We ran rev-vdW-DF2//r2SCAN+rVV10 on the etch step *MoCl2 + *Cl → MoCl3(g) (the Mo is an adatom, and takes Cl from the terrace) on Mo(110) with 3.6 Cl/nm² on the terrace (1.12 nm² cell) (remark: not checked against measurements; other bonds change too; the open-shell product is less sure) and found that its reaction energy (to the separated products) is 6.10 eV, its desorption energy of the gaseous product is 4.97 eV and its desorption energy of the gaseous product (from its lowest adsorbed form found) is 5.14 eV.